Computed values

Q: What does r2SCAN meta-GGA give for Sn on Si's site next to interstitial H in α-quartz SiO2 (P3221) (net spin 0 μB at charge +1 and 1 μB at charge 0) (remark: such values missed their lab check)?
A: The emission linewidth at 0 K for hole capture by the 0 charge state is 0.57 eV.

Q: What does B3LYP-D4/C-PCM give for the first TS of aqueous HO2⁻-mediated Si-Si bond oxidation in the silicon model cluster SiH(SiH3)2-SiH3 (4 further explicit waters, etchant at 1 mol/L, multistep oxidation; at this point: Si-O forms)?
A: The Si–Si(leaving group) distance is 2.335 Å and the modulus of the imaginary frequency ω_i is 38 1/cm.

Task: estimate the result of a collision-limit estimate on r²SCAN-D4//PBE0-D3(BJ) for the gas-phase reaction LaCp2(OEt) → LaCp2 + OEt (remark: not checked against measurements).
Answer: log10 of an upper bound on the high-pressure rate constant in s⁻¹ at 200 °C -29.7, log10 of an upper bound on the high-pressure rate constant in s⁻¹ at 300 °C -21.1 and log10 of an upper bound on the high-pressure rate constant in s⁻¹ at 400 °C -15.0

Task: estimate the rev-vdW-DF2 result for Mo((CH3)3CN)2(N(CH3)2)2 adsorbed on Si-terminated tetragonal MoSi2(112) precovered with 4.8 CH3 per nm² (in-plane cell area 1.65 nm²).
Answer: Bader charge on the adsorbate (net) 0.00 e, adsorption-induced work function change -0.08 eV and maximum harmonic vibrational wavenumber of the adsorbate 3045 1/cm

Q: What does HSE06 ΔSCF on r²SCAN geometries give for the La–W complex (La_{Zr}–W_{Hf}) in hafnium zirconate (Pc) (polar orthorhombic phase, Hf and Zr in alternate (001) planes, charge +1, atom: O with 1 W at 1.88 Å, 1 Zr at 2.19 Å and 1 La at 2.28 Å, 1.9 Å from the defect) (remark: such values missed their lab check)?
A: The O 1s BE shift referenced to the same crystallographic site in the pristine host is 0.71 eV and the O 1s BE shift referenced to the mean over O sites in the pristine host is 0.47 eV.

Q: What does r2SCAN meta-GGA give for a near-interface Si-O bond in amorphous SiO2/β-Ga2O3(-201) (1.7 Å into the amorphous SiO2 from interface 1, total charge 0, reaction: Si-O + HF → Si-F + H-O) (remark: one path at one site in one model; the bonds that change differ from those named; an end point may not be fully relaxed; the top is that of the reactants' approach, before the bond breaks; not checked against measurements)?
A: The reverse reaction barrier is 1.86 eV.

Q: What does r²SCAN+rVV10 give for the reaction Si2H6(g) + Cl* → SiH3* + SiH3Cl(g) (exchange with a surface group; the two bonds swap partners) at a surface Ge atom on Cl-covered Ge(001)-2×1 (2.56 nm² cell) (remark: not checked against measurements)?
A: The forward reaction barrier from the adsorbed state is 1.89 eV, the E_TS − E(separated reactants) is 1.67 eV, the E_a,rev (from adsorbed products) is 2.55 eV and the overall activation energy, largest rise from any state to a later one, with desorption included is 1.89 eV.

Task: estimate the r2SCAN meta-GGA result for oxygen interstitial close to the amorphous HfO2/amorphous In2O3 interface (1.0 Å into the amorphous In2O3 from interface 1, bonded to 1 Hf + 2 In at charge +2, bonded to 2 Hf + 2 In at charge -2, Fermi level at the VBM of amorphous In2O3, against O2 molecules) (remark: one site in one model; the defect moves or rebonds away from this site; not converged with the cell's size; not checked against measurements).
Answer: E_f (q = 0) 0.80 eV

Q: What does r²SCAN+rVV10 give for layered hexagonal (held flat) Al0.75Sc0.25N with C on 4.17% of the anion sites and O on 4.17% of the anion sites (zero external stress, random alloy modelled by one Al36Sc12C2N44O2 SQS)?
A: The effective coordination of O atoms is 3.3, the mean bond length of oxygen atoms is 1.964 Å, the effective coordination of C atoms is 4.8 and the mean bond length of carbon atoms is 2.046 Å.

Task: estimate the LAK on r²SCAN geometries result for a Ga atom (bonded to 4 O; 3.90 Å from the defect) at an O vacancy (charge 0; the missing O was bonded to 2 In and 2 Ga; nearest metals Ga at 1.0 Å, Ga at 2.2 Å, In at 2.2 Å, In at 2.8 Å and Ga at 3.2 Å) in amorphous ternary oxide containing indium and gallium in a mole ratio of 1 to 5 (remark: such values missed their lab check; a learned potential made the glass; the sign means little, as η is near 1).
Answer: quadrupole interaction constant C_Q of the ⁷¹Ga nucleus -22.7 MHz

Q: What does ωB97X-D3(BJ) give for the transition state of the gas-phase oxidative addition MoHCp(CO)2 + H2O → MoH2Cp(OH)(CO)2 (singlet path)?
A: The length of the breaking O–H bond is 1.49 Å, the MBO of the breaking O–H bond is 0.26, the length of the forming Mo–O bond is 2.15 Å, the Mayer bond order of the incipient Mo···O bond is 0.60, the length of the forming Mo–H bond is 1.72 Å and the Mayer bond order of the incipient Mo···H bond is 0.57.

Q: What does HSE06 on r²SCAN+rVV10 geometries give for antiparallel (AP) GaSe-type InS bilayer, stacked AbbA CbbC from bottom to top (atomic planes listed from the bottom, A/B/C for anions and a/b/c for cations) (remark: not checked against measurements)?
A: The valence band edge vs. the vacuum level above the top surface (at 0.18 of the way along Γ→K) is -6.658 eV, the share of the VBM partial charge density in layer 1 from the bottom is 50 %, the share of the VBM partial charge density in layer 2 from the bottom is 50 %, the E_C(Γ) − E_vac,top is -4.380 eV, the projected weight of the lowest-energy conduction band state on layer 1 from the bottom is 50 % and the projected weight of the lowest-energy conduction band state on layer 2 from the bottom is 50 %.